DFT results

- PbSnSSe (space group P2/m, monoclinic): HSE06 ΔH$_f$ -0.46 eV atom⁻¹
- Ag$_2$CdGeS$_2$Se$_2$ (space group Fmm2, orthorhombic): r²SCAN ΔH$_f$ -0.41 eV atom⁻¹
- MgCdPb$_2$As$_4$ (space group I-4, tetragonal): SevenNet-l3i5 (machine-learned potential) ΔH$_f$ -0.07 eV atom⁻¹
- Hg$_6$SeTe$_5$ (space group Pmm2, orthorhombic): r²SCAN ΔH$_f$ -0.20 eV atom⁻¹